| Compound | Space group | Functional | Magnetization M [μB per atom] |
|---|---|---|---|
| Nb6Si | C2/m, No. 12 | DFT-r2SCAN | 0.00 |
| W2ZnO5 | P21, No. 4 | DFT-r2SCAN | 0.00 |
| Au2Cu3Ti | I4/mmm, No. 139 | DFT-r2SCAN | 0.00 |
| Mn2TiScGe2 | P-62m, No. 189 | DFT-r2SCAN | 1.00 |
| Pt4Ni9Ti11 | C2/c, No. 15 | DFT-r2SCAN | 0.00 |
| ScRbO2 | R-3m, No. 166 | r²SCAN+rVV10 | 0.00 |
| OsFe2O6 | Pbcn, No. 60 | r²SCAN+U | 0.00 |
| Pb2IrO4 | P42/mbc | DFT-r2SCAN | 0.00 |